Calculated properties

rhombohedral BiSc<sub>4</sub>Te<sub>3</sub> in R-3m | r²SCAN | theoretical density: 6.18 g cm⁻³ | energy above the lowest-energy combination of other phases: 62 meV atom⁻¹ | energy of cohesion: 4.32 eV/atom | density of states at the Fermi energy: 0.63 per eV per atom
tetragonal RuCu<sub>2</sub>Zn<sub>5</sub> in I4/mmm | r²SCAN | theoretical density: 8.80 g cm⁻³ | energy above the lowest-energy combination of other phases: 45 meV atom⁻¹ | energy of cohesion: 2.78 eV/atom | density of states at the Fermi energy: 0.36 per eV per atom
Al3Bi2Te in I4/mmm | r²SCAN+rVV10 | theoretical density: 6.84 g cm⁻³ | energy above the lowest-energy combination of other phases: 199 meV atom⁻¹ | energy of cohesion: 3.08 eV/atom | density of states at the Fermi energy: 0.36 per eV per atom
hexagonal W<sub>5</sub>N<sub>6</sub> in P6<sub>3</sub>/mcm | r²SCAN+rVV10 | theoretical density: 14.45 g cm⁻³ | energy of cohesion: 6.84 eV/atom | density of states at the Fermi energy: 0.023 per eV per atom
BiNiSe in P213 | r²SCAN+rVV10 | theoretical density: 9.72 g cm⁻³ | energy above the lowest-energy combination of other phases: -1 meV atom⁻¹ | energy of cohesion: 3.66 eV/atom | density of states at the Fermi energy: 0.49 per eV per atom
cubic Ta<sub>2</sub>Ru<sub>6</sub>B in Fm-3m | r²SCAN | theoretical density: 13.20 g cm⁻³ | energy above the lowest-energy combination of other phases: 13 meV atom⁻¹ | energy of cohesion: 7.02 eV/atom | density of states at the Fermi energy: 0.63 per eV per atom
tetragonal TiSb<sub>2</sub> (titanium diantimonide) in I4/mcm | r²SCAN | theoretical density: 7.44 g cm⁻³ | energy above the lowest-energy combination of other phases: -39 meV atom⁻¹ | energy of cohesion: 3.68 eV/atom | density of states at the Fermi energy: 0.18 per eV per atom
orthorhombic ScHfSi<sub>2</sub> in Amm2 | r²SCAN | theoretical density: 6.67 g cm⁻³ | energy above the lowest-energy combination of other phases: 17 meV atom⁻¹ | density of states at the Fermi energy: 0.37 per eV per atom